First-principles data

formula	space group	system	functional	result
rock-salt NaBr	-	biaxially strained by +1.2% in the (001) plane	r2SCAN+rVV10	energy relative to the unstrained cell -0.028 meV/atom; mean in-plane stress, positive in tension 0.723 GPa
Ba2Sr2MoRuO8	Amm2	-1% biaxial strain in the (001) plane	SevenNet-l3i5 (machine-learned potential)	energy relative to the unstrained cell 2.223 meV/atom; mean in-plane stress, positive in tension -2.383 GPa
alpha-Ga2O3	R-3c	+2% uniaxial strain along [0001], other dimensions held	GFN1-xTB (tight binding)	energy relative to the unstrained cell 2.725 meV/atom; uniaxial stress, positive in tension 4.104 GPa
lithium tantalum oxide (Li₅TaO₅)	C2/m	-1.6% uniaxial deformation along [100]	PET-MAD-S 1.6 (machine-learned potential)	energy relative to the unstrained cell 1.243 meV/atom; uniaxial stress, positive in tension -2.591 GPa